Compound & System & Theory & Remark & Encounter complex energy relative to the infinitely separated molecule and glass [eV] \\
\hline
hydrogenated amorphous silicon carbonitride (SiCN:H) with 39% H (modelled as Si36N22C28H54) & reaction Si-N + H2S → Si-SH + H-N of one molecule with one Si-N bond, at one 1.71 Å bond picked for a low transition state, with the attacked Si bonded to 4 N, and the leaving N to 1 H and 2 Si at angles of 112° and 127° to the bond & r2SCAN+rVV10 & not checked against measurements; the glass is a bond-switching model & -0.41 \\